Formula; Space group; System; Method; Result
Al4S4TeSe; Cm; -; PET-MAD-S 1.6+D3(BJ) (machine-learned potential); ΔHf -1.08 eV/atom
ScCuSe2; P-3m1; -; GGA-PBEsol; bulk modulus B 88 GPa
ZnZrO3; R-3; on the lattice of ZnTiO3; HSE06 hybrid DFT; calculated minimum vertical band gap 5.611 eV
BaFe2C2; I4/mmm; -; HSE06 hybrid DFT; N(E) within ~0.2 eV of EF 0.215 states/eV per atom